Computed values

HISS + one-dimensional multiphonon theory with HSE06 coupling gives F_i in monoclinic hafnium(IV) oxide (P2_1/c) (total magnetic moment 1 μB for q = 0 and 0 μB for q = -1, metastable configuration at q = 0) (remark: the host also self-traps holes; from an extrapolated curve; near or past the s-wave limit, so it only shows fast capture; such values missed their lab check badly, and real capture can be far faster) a direct nonradiative multiphonon hole capture cross section at T = 300 K, initial charge state -1 of 2.2e-13 cm².